Simulation summary

YMn4In4Al4 (110) (I4/mmm)
functional: r2SCAN
γ_surf: 1.16 J/m2

Cd4BeTe5 (I-4)
functional: HSE06
calculated minimum direct energy gap: 1.92 eV
calculated E_gap with SO coupling: 1.61 eV
crystallographic density D_x: 5.65 g/cm^3
E_compound − E_competing phases: 18 meV per atom

BaRh6Si4 (P-6m2)
functional: linear response in r²SCAN
λ: 0.24

Mn2TiO4 (P4322), temperature: 300, grain: 50, mass of: Mn, mass: 24.0
functional: Boltzmann equation in r²SCAN+U, with Mn's mass set to 24
mean relative phonon linewidth at 300 K (BTE, r2SCAN+U, one element's mass changed): 2.74 %
off-diagonal fraction of the phonon thermal conductivity at 300 K in an r2SCAN+U BTE calculation with the mass of one atomic species changed: 10.66 %
relative contribution of four-phonon processes to the scattering of heat-carrying modes at 300 K, from the r²SCAN+U Boltzmann transport equation with the atomic mass of one element modified: 5.2 %
phonon mean free path at 50% cumulative lattice thermal conductivity at 300 K (BTE, r2SCAN+U, one element's mass changed): 82.5 nm

NiTi2O5 (Cmcm)
functional: r2SCAN
crystallographic density D_x: 4.34 g/cm^3
E_compound − E_competing phases: 34 meV per atom
E_coh: 6.28 eV per atom

TiWRe (131) (Cmcm)
functional: r2SCAN
γ_surf: 3.22 J/m2

lithium scandate (R-3m)
functional: Boltzmann equation in r²SCAN
fraction of the phonon thermal conductivity carried by interband tunneling at 300 K (r2SCAN BTE): 10.00 %
ratio of κ_L in the most conductive direction to that in the least conductive at 300 K (Boltzmann transport, r²SCAN): 1.65
lattice contribution to the thermal conductivity along the least conducting axis at 300 K, calculated by solving the BTE with the r²SCAN functional: 3.65 W/(m K)
average phonon linewidth-to-frequency ratio at 300 K from the Boltzmann transport equation with r2SCAN: 6.90 %
κ_l,avg (300 K, phonon BTE, r2SCAN): 5.24 W/(m K)
isotropically averaged lattice contribution to the thermal conductivity for a crystallite size of 20 nm at 300 K (DFT, r2SCAN): 3.5 W/(m K)

Sr3AsP2 (P-62m)
functional: r²SCAN+rVV10
max. AOFM for longitudinal acoustic waves: 63.70 10⁻¹⁵ s³/kg
Brillouin figure (n⁷p²/ρv)_max: 211 10⁻⁹ m² s/kg
dn_avg/dP: 10.29 10⁻³ per GPa
maximum stress-optic constant C: 32.78 per TPa

Sc3Ti5N8 (R-3m)
functional: isotropic Eliashberg theory in r²SCAN
T_c (isotropic Migdal–Eliashberg): 3.7 K

ScSbS3 (P2_1/m)
functional: DD-RSH-CAM with spin-orbit coupling
calculated band-gap energy: 1.50 eV

Gd3Ni6Si2 (Im-3m)
functional: r2SCAN
crystallographic density D_x: 8.69 g/cm^3
E_compound − E_competing phases: -3 meV per atom
E_coh: 5.07 eV per atom
DOS at E_F: 0.32 per eV per atom

PtInGe (201) (P4/nmm)
functional: r2SCAN
vacuum work function: 4.47 eV

Zr2CO (R-3m)
functional: r2SCAN
phonon-limited resistivity at 300 K along the most conductive direction (r2SCAN, with any spin-orbit correction): 12.95 uOhm cm

Zr2CAs (P6_3/mmc)
functional: r²SCAN+rVV10
shear modulus: 109 GPa
Young's modulus: 270 GPa

Sr3Zn2As4 (C2/m)
functional: r²SCAN, for the best-conducting or the mean polarisation
photon energy for an interband contribution of 1 to the imaginary permittivity (light polarized along the best-conducting direction or polarization-averaged): 1.09 eV

β-cobalt aluminide
functional: a calculation of the electrons' pair interaction (RPA screening on LDA's bands, with Morel-Anderson retardation)
Morel–Anderson pseudopotential for 25 meV phonons: 0.09